{"compound": "the reaction MoCl5* → MoCl4* + Cl* on Mo(321) precovered with 7.2 CH3 per nm²", "system": "1.11 nm² cell", "method": "harmonic transition-state theory on RPBE//rev-vdW-DF2", "remark": "the layer rearranges into a higher form than its reference, and a lower one may exist; the search may have missed a lower arrangement of the layer; may be too fast, as any rise to the separated fragments isn't counted; the reactant is unbound in this method, so this means little", "base-10 logarithm of the forward reaction rate constant in s⁻¹ at 200 °C": 10.1, "base-10 logarithm of the forward reaction rate constant in s⁻¹ at 300 °C": 10.5, "base-10 logarithm of the forward reaction rate constant in s⁻¹ at 400 °C": 10.9}
{"compound": "monoclinic HfO2", "system": "Ir substitutional on Hf, charge -2, spin 1/2, about C1 symmetry, nucleus: Hf with 7 O at 2.04 to 2.21 Å, 3.56 Å from the atom with the most spin", "method": "HSE06", "remark": "this charge is never the stable one", "N↑ − N↓ in the atom's Voronoi cell [electrons]": 0.001}
{"compound": "a-InGaO (In:Ga = 2:1)", "system": "O atom (bonded to 2 In and 1 Ga; 2.84 Å from the defect) at an O vacancy holding one H (charge +1; as H on metal; the missing O was bonded to 2 In and 2 Ga; nearest metals Ga at 1.8 Å, Ga at 2.6 Å, In at 2.7 Å, Ga at 3.5 Å and Ga at 3.5 Å)", "method": "HSE06 on r²SCAN geometries", "remark": "such values missed their lab check; a learned potential made the glass; includes a lasting rearrangement of the glass", "C_Q (e²qQ/h) of ¹⁷O [MHz]": 6.10}
{"compound": "MFM capacitor at V = 0 (film: Pca21 ZrO2 (001), both electrodes: W (110))", "system": "8 cation planes thick, bcc W strained to fit the film, abrupt single-domain model, polarization counted from cubic fluorite, with 1/2 O added for each outermost cation at its top interface, polarized toward the top interface", "method": "r²SCAN+rVV10", "remark": "not checked against measurements; includes any change in the interface's reconstruction", "oxidation energy of the stoichiometric interface (relative to O2 at 0 K, uncorrected) [eV per O added]": -4.32}
{"compound": "reaction HfF4(g) + 3/2 (CH3)3CNH2(g) → HfN(s) + CH3C(CH2)CH3(g) + 1/2 CH3C(CH3)NH(g) + 1/4 C2H4(g) + 4 HF(g)", "method": "r²SCAN+rVV10//rev-vdW-DF2", "remark": "this method missed its lab check, putting depositions too far uphill", "ΔE_elec of reaction [eV]": 5.39, "free energy of reaction, ΔGr, at 200 °C and a partial pressure of 1 bar for each gas [eV]": 2.99, "free energy of reaction, ΔGr, at 300 °C and a partial pressure of 1 bar for each gas [eV]": 2.54, "free energy of reaction, ΔGr, at 400 °C and a partial pressure of 1 bar for each gas [eV]": 2.10}
{"compound": "zinc-blende GaP", "space_group": "F-43m", "system": "Pd on Ga's site, net spin 2 μB at charge +1 and 3 μB at charge 0", "method": "HISS", "remark": "the spin is unsure; such values missed their lab check", "vertical emission energy for radiative electron capture at charge state +1 [eV]": 2.25, "vertical optical ionization energy, electron to the conduction band, initial charge state 0 [eV]": 2.53, "E_abs for hole photoemission to the valence band from q = +1 (vertical) [eV]": 0.29}
{"compound": "gas-phase reaction WF6(NH3) → WF6 + NH3", "method": "ωB97M-V//PBE0-D3(BJ)", "remark": "this method missed its lab check", "reaction Gibbs free energy at 298 K and 1 bar [kJ mol⁻¹]": 5, "reaction Gibbs free energy at 500 K and 1 bar [kJ mol⁻¹]": -25}
{"compound": "a-InZnO (In:Zn = 2:1)", "system": "Zn atom (bonded to 4 O; 3.60 Å from the defect) at an O vacancy (charge 0; the missing O was bonded to 3 In; nearest metals In at 1.6 Å, In at 2.0 Å, In at 2.1 Å, Zn at 3.6 Å and Zn at 3.6 Å)", "method": "HSE06 on r²SCAN geometries", "remark": "such values missed their lab check; a learned potential made the glass; the sign means little, as η is near 1", "zinc-67 quadrupolar coupling C_Q [MHz]": 11.4}